| Crystal | System | Theory | Remark | Electric quadrupole coupling constant C_Q of the ²H nucleus [MHz] | Electric field gradient asymmetry parameter |
|---|---|---|---|---|---|
| a-InGaZnO4 (low density, 5.24 g/cc) | H atom (of a hydroxyl; nearest O at 0.984 and 1.97 Å; its O has Zn at 1.96 Å (which has 3 O), Zn at 2.16 Å (5 O), In at 2.22 Å (3 O)) at interstitial H (charge -1; as a hydroxyl; nearest metals Zn at 2.3 Å, Zn at 2.6 Å, In at 2.9 Å, In at 3.0 Å and In at 3.3 Å) | HSE06 on r2SCAN geometries | such values missed their lab check, which had only other elements; a learned potential made the glass; metals trap two of the electrons, and in HSE06 such forms are almost never as stable as charge +1 | 0.246 | 0.03 |